First-principles data

- pristine TiN(100) against an amorphous Al2O3 surface carrying 7.2 OH groups per nm², initial uptake of bis(ethylbenzene)molybdenum with no inhibitor, partial pressure of the precursor: 10 Pa: transition-state theory on optB88-vdW//r2SCAN+rVV10 (no better than guessing on published processes) (remark: r2SCAN+rVV10 missed its lab check on sticking probabilities; first steps on ideal surfaces, not a film's selectivity; one patch of a glass that a learned potential made; the limits are for a further step that takes 1 s or no time; the slab has a lower form; this approach missed its lab check on selectivity; uptake on Al2O3 may be too low; uptake on TiN(100) may be too high) lower bound on log₁₀(r_TiN(100)/r_Al2O3) at 150 °C -3.6, lower bound on log₁₀(r_TiN(100)/r_Al2O3) at 250 °C 2.6, lower bound on log₁₀(r_TiN(100)/r_Al2O3) at 350 °C 2.3, upper limit of log10 of the uptake rate on TiN(100) over that on Al2O3 at 150 °C 7.0, upper limit of log10 of the uptake rate on TiN(100) over that on Al2O3 at 250 °C 5.4, upper limit of log10 of the uptake rate on TiN(100) over that on Al2O3 at 350 °C 6.8